DFT (r2SCAN) gives orthorhombic zinc selenate (space group #63) an ε<sub>s</sub> of 10.1. HSE06 + SOC gives conduction electrons in O3-NaScO<sub>2</sub> a Seebeck coefficient at 900 K and a carrier concentration of 1e+18 cm⁻³ of -760 uV/K, a Seebeck coefficient at 900 K and a carrier concentration of 1e+19 cm⁻³ of -562 uV/K, a Seebeck coefficient at 900 K and a carrier concentration of 1e+20 cm⁻³ of -366 uV/K and a Seebeck coefficient at 900 K and a carrier concentration of 1e+21 cm⁻³ of -181 uV/K. DFT (r2SCAN) gives HP3-silicon disulfide a highest polar longitudinal optical phonon frequency of 583 1/cm. HSE06 + SOC gives hole carriers in cubic HgCd<sub>7</sub>Te<sub>8</sub> (space group #216) a Seebeck coefficient at 600 K and a carrier concentration of 1e+18 cm⁻³ of 552 uV/K, a Seebeck coefficient at 600 K and a carrier concentration of 1e+19 cm⁻³ of 355 uV/K, a Seebeck coefficient at 600 K and a carrier concentration of 1e+20 cm⁻³ of 172 uV/K and a Seebeck coefficient at 600 K and a carrier concentration of 1e+21 cm⁻³ of 53 uV/K. r²SCAN+rVV10 gives rhombohedral Bi<sub>2</sub>Sb<sub>2</sub>S<sub>3</sub> (space group #166) (at 300 K) an a-axis phonon thermal conductivity κ<sub>ph</sub> of 3.3 W/m·K, a lattice contribution to the b-axis thermal conductivity of 3.3 W/m·K and a lattice thermal conductivity along the c axis of 0.51 W/m·K. r²SCAN+rVV10 predicts that MoTeS (space group R3m) has a r.m.s. amplitude of thermal vibration of Mo along the c-axis at T = 298 K of 0.080 Å, a root-mean-square displacement of molybdenum perpendicular to the c axis at 298 K of 0.067 Å, a r.m.s. amplitude of thermal vibration of Te along the c-axis at T = 298 K of 0.086 Å, a root-mean-square displacement of tellurium perpendicular to the c axis at 298 K of 0.074 Å, a r.m.s. amplitude of thermal vibration of S along the c-axis at T = 298 K of 0.083 Å and a root-mean-square displacement of sulfur perpendicular to the c axis at 298 K of 0.078 Å. r²SCAN+rVV10 gives hexagonal Am<sub>4</sub>OBr<sub>6</sub> (space group #186) (at 300 K) a 3rd-order/2nd-order force ratio in percent for thermal displacements with classical statistics of 22, a percentage contribution of four-phonon processes to the scattering of heat-carrying phonons of 13 and a percentage contribution of tunneling to thermal conductivity of 28. DFT (r2SCAN) predicts that MgHf2O5 (space group Cmcm) has an rms deviation of oxygen atoms from their equilibrium positions along one axis at 0 K of 5.5 pm, an rms deviation of oxygen atoms from their equilibrium positions along one axis at 300 K of 8.1 pm, an rms deviation of magnesium atoms from their equilibrium positions along one axis at 0 K of 5.1 pm, an rms deviation of magnesium atoms from their equilibrium positions along one axis at 300 K of 7.7 pm, an rms deviation of hafnium atoms from their equilibrium positions along one axis at 0 K of 2.7 pm and an rms deviation of hafnium atoms from their equilibrium positions along one axis at 300 K of 5.7 pm. r²SCAN+rVV10 gives Tl3AsS4 (space group Pnma) (at 300 K) an a-axis phonon thermal conductivity κ<sub>ph</sub> of 0.35 W/m·K, a lattice contribution to the b-axis thermal conductivity of 0.30 W/m·K and a lattice thermal conductivity along the c axis of 0.29 W/m·K. DFT (r2SCAN) gives triclinic K<sub>2</sub>ZnSb(SH)S<sub>3</sub> (space group #2) a nearest-neighbour H–S distance of 1.35 Å, a nearest-neighbour Zn–S distance of 2.33 Å, a nearest-neighbour Sb–S distance of 2.43 Å and a nearest-neighbour K–S distance of 3.23 Å. DFT (r2SCAN) gives Y-211 (Y211) a nearest-neighbour Cu–O distance of 1.97 Å, a nearest-neighbour Y–O distance of 2.27 Å and a nearest-neighbour Ba–O distance of 2.60 Å. DFT (r2SCAN) predicts that B-type holmium oxide has a Ho RMS displacement per axis at 0 K of 0.030 Å and an O RMS displacement per axis at 0 K of 0.055 Å. hybrid DFT (HSE06) predicts that Sr2BiTaO6 (space group C2/m) has an electronic contribution to the dielectric constant of 4.68, a RI of 2.16, a birefringence of 0.033, a reflectance in the transparent region below the gap of 0.135 and an α<sub>el</sub> of 19.5 Å³ per formula unit. HSE06 + SOC gives electrons in HgCd3Te4 (space group I-42m) a Seebeck coefficient at 600 K and a carrier concentration of 1e+18 cm⁻³ of -262 uV/K and a Seebeck coefficient at 600 K and a carrier concentration of 1e+19 cm⁻³ of -106 uV/K. r²SCAN+U predicts that rhombohedral MgCoF<sub>6</sub> (space group #148) (at 600 K) has a lattice thermal conductivity κ<sub>L</sub> of an individual 100 nm crystallite along the a axis of 3.2 W/m·K, a phonon thermal conductivity in the b direction inside one 100 nm grain of 3.2 W/m·K and a lattice thermal conductivity along the c axis within a single 100 nm grain of 4.2 W/m·K. r²SCAN + SOC predicts that conduction electrons in hexagonal W<sub>3</sub>MoSe<sub>8</sub> (space group #187) (remark: The undoped crystal's own electrons and holes change the coefficient by 10 μV/K or more up to 10¹⁸ per cm³ at 900 K, and the second set's often at heavier doping and lower temperature too. Those values hang on the gap, and on giving electrons and holes the same relaxation time. r2SCAN usually makes a gap too narrow. HSE06 gives these bands a gap of 1.31 eV) has a Seebeck coefficient at 900 K and a carrier concentration of 1e+18 cm⁻³ of -520 uV/K, a Seebeck coefficient at 900 K and a carrier concentration of 1e+19 cm⁻³ of -523 uV/K, a Seebeck coefficient at 900 K and a carrier concentration of 1e+20 cm⁻³ of -330 uV/K and a Seebeck coefficient at 900 K and a carrier concentration of 1e+21 cm⁻³ of -148 uV/K. DFT (r2SCAN) predicts that hexagonal B3H12Li2Rb (space group P6_222) has a nearest-neighbour B–H distance of 1.22 Å, a nearest-neighbour Li–H distance of 1.91 Å and a nearest-neighbour Rb–H distance of 2.87 Å. DFT (r2SCAN) predicts that tetragonal CuAuGa<sub>4</sub> (space group #123) has a percent change in lattice parameter a per 1% change in volume of 0.33 and a percent change in lattice parameter c per 1% change in volume of 0.34. r²SCAN+rVV10 gives orthorhombic C<sub>6</sub>H<sub>8</sub>MnO<sub>4</sub>S<sub>2</sub> (space group #18) a Mn RMS displacement per axis at 0 K of 0.049 Å, a H RMS displacement per axis at 0 K of 0.138 Å, a C RMS displacement per axis at 0 K of 0.065 Å, an O RMS displacement per axis at 0 K of 0.071 Å and a S RMS displacement per axis at 0 K of 0.058 Å. r²SCAN+U gives SrNiTeO6 (space group P312) (at 600 K) a frequency ω at which the normalized cumulative κ<sub>L</sub> of 100 nm grains reaches 50% of 90 1/cm and a frequency ω at which the normalized cumulative κ<sub>L</sub> of 100 nm grains reaches 90% of 268 1/cm. HSE06 + SOC predicts that conduction electrons in trigonal K<sub>2</sub>PtC<sub>2</sub> (space group #164) has a highest power factor normalised by the relaxation time at 300 K of 10 ×10¹⁰ W/(m K² s), a highest power factor normalised by the relaxation time at 600 K of 29 ×10¹⁰ W/(m K² s) and a highest power factor normalised by the relaxation time at 900 K of 49 ×10¹⁰ W/(m K² s). DFT (r2SCAN) gives monoclinic barium metaniobate (space group #12) (at 600 K) a median group velocity v<sub>g</sub> of the heat carriers in the direction of maximum thermal conductivity of 2.3 km/s and a median lifetime of heat-carrying phonons along the direction of highest thermal conductivity of 0.71 ps. DFT (r2SCAN) predicts that CaGeF6 (space group R-3) (at 300 K) has a Λ<sub>median</sub> of heat-carrying phonons of 5.4 nm, a thermal-conductivity-weighted median phonon group velocity of 2.2 km/s and a median phonon scattering time for heat-carrying modes of 2.5 ps. r²SCAN+rVV10 predicts that tetragonal K<sub>5</sub>CuPoO<sub>2</sub> (space group #123) (remark: without LO-TO splitting) has a highest phonon wavenumber at q = 0 (without LO–TO splitting) of 634 1/cm. hybrid DFT (HSE06) predicts that conduction electrons in hexagonal dysprosium oxide has a Seebeck coefficient at 300 K and a carrier concentration of 1e+18 cm⁻³ of -517 uV/K, a Seebeck coefficient at 300 K and a carrier concentration of 1e+19 cm⁻³ of -321 uV/K, a Seebeck coefficient at 300 K and a carrier concentration of 1e+20 cm⁻³ of -142 uV/K and a Seebeck coefficient at 300 K and a carrier concentration of 1e+21 cm⁻³ of -65 uV/K. HSE06 + SOC gives hole carriers in monoclinic SrPtGeO<sub>5</sub> (space group #15) a Seebeck coefficient at 600 K and a carrier concentration of 1e+18 cm⁻³ of 775 uV/K, a Seebeck coefficient at 600 K and a carrier concentration of 1e+19 cm⁻³ of 576 uV/K, a Seebeck coefficient at 600 K and a carrier concentration of 1e+20 cm⁻³ of 378 uV/K and a Seebeck coefficient at 600 K and a carrier concentration of 1e+21 cm⁻³ of 174 uV/K. DFT (r2SCAN) gives orthorhombic CuZrTiO<sub>5</sub> (space group #19) (at 600 K) a 3rd-order/2nd-order force ratio in percent for thermal displacements with classical statistics of 21, a percentage contribution of four-phonon processes to the scattering of heat-carrying phonons of 11 and a percentage contribution of tunneling to thermal conductivity of 47. DFT-PBEsol gives GdCo2B2 (space group I4/mmm) a ρ (I ∥ a) at 300 K of 18 micro-ohm cm and a resistivity ρ<sub>c</sub> at T = 300 K of 8.9 micro-ohm cm. r²SCAN+U gives Cs2RbMn2F7 (space group I4/mmm) (at 300 K) a Λ<sub>median</sub> of heat-carrying phonons of 11 nm, a thermal-conductivity-weighted median phonon group velocity of 2.0 km/s and a median phonon scattering time for heat-carrying modes of 5.7 ps. r²SCAN+U gives monoclinic Li<sub>2</sub>CrVO<sub>4</sub> (space group #12) a mean on-site force constant Φ<sub>ii</sub> of Li of 49 N/m, a mean on-site force constant Φ<sub>ii</sub> of Cr of 368 N/m, a mean on-site force constant Φ<sub>ii</sub> of V of 329 N/m and a mean on-site force constant Φ<sub>ii</sub> of O of 206 N/m. HSE06 + SOC predicts that hole carriers in chalcopyrite MgSnSb<sub>2</sub> has a Seebeck coefficient at 600 K and a carrier concentration of 1e+18 cm⁻³ of 520 uV/K, a Seebeck coefficient at 600 K and a carrier concentration of 1e+19 cm⁻³ of 326 uV/K, a Seebeck coefficient at 600 K and a carrier concentration of 1e+20 cm⁻³ of 155 uV/K and a Seebeck coefficient at 600 K and a carrier concentration of 1e+21 cm⁻³ of 54 uV/K. HSE06 + SOC gives hole carriers in trigonal InGeO<sub>3</sub> (space group #162) a highest power factor normalised by the relaxation time at 300 K of 13 ×10¹⁰ W/(m K² s), a highest power factor normalised by the relaxation time at 600 K of 39 ×10¹⁰ W/(m K² s) and a highest power factor normalised by the relaxation time at 900 K of 60 ×10¹⁰ W/(m K² s).